Calculations on GaTeBr (space group Pnnm) with r2SCAN (remark: the doped crystal may be unstable) yield a λ (r2SCAN, electron doping of 0.05 e/atom) of 3.50, an ω_log (r2SCAN, electron doping of 0.05 e/atom) of 5.5 meV, a r2SCAN superconducting transition temperature from anisotropic theory with 0.05 added electrons per atom of 18.4 K and a r2SCAN superconducting transition temperature at a doping of 0.05 electrons per atom of 18.1 K.